Computed values

We ran ωB97M-V//PBE0-D3(BJ) on the gas-phase reaction GaCl2(OSiH3) → GaCl2 + OSiH3 (remark: not checked against measurements) and found that its bond dissociation enthalpy at 298 K is 421.8 kJ mol⁻¹, its free energy change ΔG for the reaction at 298 K, 1 bar is 374 kJ mol⁻¹, its free energy change ΔG for the reaction at 500 K, 1 bar is 338 kJ mol⁻¹ and its free energy change ΔG for the reaction at 700 K, 1 bar is 303 kJ mol⁻¹. We ran ωB97M(2)//PBE0-D3(BJ) on the gas-phase reaction Ga(acac)3 → Ga(acac)2 + acac (acac: acetylacetonato) (remark: not checked against measurements; the program warned about an electronic state) and found that its bond dissociation enthalpy at 298 K is 434.8 kJ mol⁻¹. When the gas-phase reaction Nb(OEt)5 → Nb(OEt)4 + OEt is calculated with ωB97M(2)//PBE0-D3(BJ) (remark: not checked against measurements), the bond dissociation enthalpy at 298 K is 389.3 kJ mol⁻¹. When the gas-phase reaction BiFCl2 → BiCl2 + F is calculated with CCSD(T)//PBE0-D3(BJ) (remark: not checked against measurements), the bond dissociation enthalpy at 298 K is 397.0 kJ mol⁻¹. When the gas-phase reaction GaF → Ga + F is calculated with ωB97M-V//PBE0-D3(BJ) (remark: not checked against measurements), the bond dissociation enthalpy at 298 K is 578.2 kJ mol⁻¹, the free energy change ΔG for the reaction at 298 K, 1 bar is 549 kJ mol⁻¹, the free energy change ΔG for the reaction at 500 K, 1 bar is 528 kJ mol⁻¹ and the free energy change ΔG for the reaction at 700 K, 1 bar is 506 kJ mol⁻¹. We ran ωB97M(2)//PBE0-D3(BJ) on the gas-phase reaction BMeF2 → BMeF + F (remark: not checked against measurements) and found that its bond dissociation enthalpy at 298 K is 716.8 kJ mol⁻¹. We ran PBE0-D3(BJ) on the gas-phase reaction GeH4 → GeH3 + H and found that its bond dissociation enthalpy at 298 K is 341.4 kJ mol⁻¹ and its entropy change of the reaction at 298 K and 1 bar is 127 J/(mol K). When the gas-phase reaction TiCl3 → TiCl2 + Cl is calculated with PBE0-D3(BJ), the bond dissociation enthalpy at 298 K is 433.9 kJ mol⁻¹ and the entropy change of the reaction at 298 K and 1 bar is 133 J/(mol K). We ran ωB97M-V//PBE0-D3(BJ) on the gas-phase reaction GeMe3(SiH3) → GeMe3 + SiH3 and found that its bond dissociation enthalpy at 298 K is 307.1 kJ mol⁻¹, its free energy change ΔG for the reaction at 298 K, 1 bar is 258 kJ mol⁻¹, its free energy change ΔG for the reaction at 500 K, 1 bar is 225 kJ mol⁻¹ and its free energy change ΔG for the reaction at 700 K, 1 bar is 192 kJ mol⁻¹. When the gas-phase reaction InEtCl2 → InEtCl + Cl is calculated with ωB97M(2)//PBE0-D3(BJ) (remark: not checked against measurements), the bond dissociation enthalpy at 298 K is 382.3 kJ mol⁻¹. We ran r2SCAN-D4//PBE0-D3(BJ) on the gas-phase reaction Se(NH2)2 → Se(NH2) + NH2 (remark: not checked against measurements) and found that its bond dissociation enthalpy at 298 K is 216.9 kJ mol⁻¹. When the gas-phase reaction GaMe2Br → GaMeBr + Me is calculated with ωB97M-V//PBE0-D3(BJ) (remark: not checked against measurements), the bond dissociation enthalpy at 298 K is 310.8 kJ mol⁻¹, the free energy change ΔG for the reaction at 298 K, 1 bar is 264 kJ mol⁻¹, the free energy change ΔG for the reaction at 500 K, 1 bar is 231 kJ mol⁻¹ and the free energy change ΔG for the reaction at 700 K, 1 bar is 198 kJ mol⁻¹. When the gas-phase reaction CoCp(CO)(CNMe) → CoCp(CNMe) + CO (CNMe: methyl isocyanide) is calculated with PBE0-D3(BJ) (remark: this method missed its lab check), the bond dissociation enthalpy at 298 K is 131.7 kJ mol⁻¹ and the entropy change of the reaction at 298 K and 1 bar is 159 J/(mol K). When the gas-phase reaction W(NtBu)2F2 → W(NtBu)2F + F is calculated with ωB97M(2)//PBE0-D3(BJ), the bond dissociation enthalpy at 298 K is 565.7 kJ mol⁻¹. We ran PBE0-D3(BJ) on the gas-phase reaction AlF3(NHMe2) → AlF3 + HNMe2 (remark: this method missed its lab check) and found that its bond dissociation enthalpy at 298 K is 186.8 kJ mol⁻¹ and its entropy change of the reaction at 298 K and 1 bar is 158 J/(mol K). When the gas-phase reaction InMe2(acac) → InMe(acac) + Me (acac: acetylacetonato) is calculated with ωB97M-V//PBE0-D3(BJ) in PySCF (remark: not checked against measurements), the bond dissociation enthalpy at 298 K is 280.1 kJ mol⁻¹.